a dielectric-dependent hybrid + spin-orbit coupling run on PbSnO3/Sr0.5Pb0.5HfO3 on LaInO3(001) finished: valence band offset of PbSnO3 with respect to Sr0.5Pb0.5HfO3 = -0.291 eV, computed bandgap of PbSnO3 = 2.99 eV, computed bandgap of Sr0.5Pb0.5HfO3 = 4.34 eV
r2SCAN+rVV10 run on film of LiPd(10-11) on Ru(10-11) finished: interfacial work of separation = 3.78 J/m^2, shortest distance across the interface = 2.71 angstrom, ΔΦ (LiPd relative to Ru) = -1.31 eV
r2SCAN+rVV10 with HSE06 band edges run on Pmn21 WTe2(001) on R-3m LaSb5O12(10-11) (remark: this method failed a lab check: a barrier's change between two metals on one substrate) finished: E_c − E_F at the interface = 3.12 eV, E_F − E_v at the interface = 1.59 eV
r2SCAN+rVV10 run on film of MnO(100) on cubic CuI(110), fit 2 finished: interfacial work of separation = 0.299 J/m^2, shortest distance across the interface = 3.22 angstrom, interfacial dipole shift = 0.237 eV
r2SCAN+rVV10 run on P-4m2 AlInP2(100) [zincblende (110)] on Amm2 BaTiO3(010) finished: interfacial work of separation = 1.66 J/m^2, shortest distance across the interface = 1.83 angstrom, interfacial dipole shift = 2.29 eV
r2SCAN+rVV10 run on film of Sr3SnO(100) on LaAsTe(001) (remark: this method failed a lab check: work of separation) finished: interfacial work of separation = 1.27 J/m^2
r2SCAN+rVV10 with HSE06 band edges run on Au(111)/SrCaGe(100) interface (remark: this method failed a lab check: a barrier's change between two metals on one substrate) finished: E_c − E_F at the interface = 0.735 eV, E_F − E_v at the interface = 0.121 eV
r2SCAN+rVV10 with HSE06 band edges run on ZnGeAs2(101)/SrBi2Ta2O9(110) stack, fit 3 finished: valence band offset of ZnGeAs2 with respect to SrBi2Ta2O9 = 3.28 eV, conduction band offset of ZnGeAs2 with respect to SrBi2Ta2O9 = 0.565 eV